Simulation summary

Compound	Space group	Case	Theory	Remark	Result	lab value
vacancy-compensated Ca-doped Pca2₁ Hf0.5Zr0.5O2, Ca on 6.25% of cation sites and vacancies on 3.12% of O sites	-	(111) thin film under 0% biaxial strain, one quasirandom Hf15Zr15Ca2O62 supercell	r²SCAN	not checked against measurements	cell length a 5.267 Å; b lattice parameter 5.059 Å; c lattice parameter 5.122 Å	-
(Mg, Zr)-codoped wurtzite AlN (25% and 25% of cation sites, respectively) with the dopants ordered into continuous columns parallel to c	-	unstrained Al24Mg12Zr12N48 supercell	DFT-LDA	not checked against measurements	cell length a 3.315 Å; c lattice parameter 4.911 Å	-
Sr3Ti2O7 in the Ruddlesden-Popper structure with 1 substitutional Zr on the Ti sublattice per 2-formula-unit cell	-	stress-free, space group C2, the ideal Ruddlesden-Popper cell's axes a ≤ b	DFT-LDA	not checked against measurements; its symmetry isn't settled	a-axis length 3.880 Å; b-axis lattice constant 3.881 Å; unit cell parameter c 20.414 Å; V/Z 153.68 Å³; mean bridging-anion bond angle between neighbouring octahedra 170.1 deg	-
zinc-blende Al0.67Sc0.33N doped with 6.25% Be on the cation sublattice and compensated by 2.08% vacancies on the N sublattice	-	σ = 0, single SQS configuration, Al29Sc16Be3N47	GGA-PBEsol	not checked against measurements	cell length a 4.509 Å	-
rock-salt scandium bismuthide	Fm-3m	-	GGA-PBEsol	without dispersion, so weakly bound layers or chains may lie too far apart	cell length a 5.940 Å	a = 5.954 Å (NaCl type, X-ray diffraction)
vacancy-compensated Sc-doped Pca2₁ ZrO2, Sc on 6.25% of cation sites and vacancies on 1.56% of O sites	-	(111) thin film under -1% biaxial strain, one quasirandom Zr30Sc2O63 supercell	r²SCAN+rVV10	not checked against measurements	cell length a 5.235 Å; b lattice parameter 5.037 Å; c lattice parameter 5.086 Å	-
TiO2:Al (rutile, 2 Al_Ti + 1 V_O in 16 f.u.)	-	lowest arrangement found, (110) film at 0% biaxial strain, space group Fmm2, the ideal rutile cell's axes a ≤ b	r²SCAN+rVV10	not checked against measurements; for one orientation of the dopants	a-axis length 4.568 Å; b-axis lattice constant 4.568 Å; unit cell parameter c 2.941 Å; V/Z 30.68 Å³; maximum deviation from 90° of the angles between lattice vectors 1.1 deg	-
L12 ScIr3	-	-	RPBE	-	cell length a 3.965 Å	-